Computed values

AgInS$_2$ (Pmn2$_1$), (100)-oriented surface, thickness t = 6.2 Å by HSE => calculated bandgap energy 2.22 eV; vs expt.: bulk AgInS2 (chalcopyrite, I-42d): band gap = 1.9 eV (298 K, low-temperature form)